Computed values

* Ag2Cd in Immm, (001) surface, 13.5 Å film: SevenNet-l3i5 (machine-learned potential) surface energy 0.83 J/m2
* ordered Zr0.5Ti0.5O2(001) slab in I41/a, 7.8 Å slab: SevenNet-l3i5 (machine-learned potential) surface energy 0.74 J/m2
* ordered Sc0.5Al0.5N(010) slab in C2/m, 7.6 Å slab: PBE (remark: doubtful: it includes the strain energy of another functional's geometry) surface energy 2.67 J/m2
* rock-salt PbTe(110) slab, 9.2 Å slab: PET-OMat-S (machine-learned potential) surface energy 0.19 J/m2
* AgAuCd2Sb2(11-20) slab in R3m, 9.4 Å slab: MACE-MPA-0 (machine-learned potential) surface energy 0.46 J/m2
* Ca4PAsI2(010) slab in C2/m, 8.7 Å slab: LDA (remark: doubtful: it includes the strain energy of another functional's geometry) surface energy 0.84 J/m2
* trigonal Te(0001) slab, 13.9 Å slab: PET-MAD-S 1.6 (machine-learned potential) surface energy 0.50 J/m2
* WP2 in C2/m, (100) surface, 7.4 Å film: PBE surface energy 1.53 J/m2
* LaTaO4(010) slab in P2/c, 5.7 Å slab: r²SCAN surface energy 0.66 J/m2
* α-Zr(0001) slab in P63/mmc, 15.4 Å slab: RPBE surface energy 1.50 J/m2 [experiment: Zr (α (hcp), P63/mmc): mean surface energy 1.9 J/m²]
* PdSeS(010) slab in P21/c, 5.8 Å slab: PBEsol surface energy 0.42 J/m2
* fcc Cu(110) slab, 8.9 Å slab: PBEsol+D3(BJ) (remark: doubtful: it includes the strain energy of another functional's geometry) surface energy 2.84 J/m2 [experiment: Cu (Fm-3m): mean surface energy 1.65 J/m² (solid-vapour)]
* rutile VO2 in P42/mnm, (100) surface, 4.5 Å film: PW91 (remark: doubtful: it includes the strain energy of another functional's geometry) surface energy 0.73 J/m2
* Fe2CoNi(110) slab in P4/mmm, 4.0 Å slab: LDA surface energy 2.45 J/m2
* Mg3HgSTe3(11-20) slab in P3m1, 4.5 Å slab: PW91 (remark: doubtful: it includes the strain energy of another functional's geometry) surface energy 0.26 J/m2
* HfWVC3(11-20) slab in P3m1, 4.7 Å slab: PET-OMAD-S (machine-learned potential) surface energy 3.25 J/m2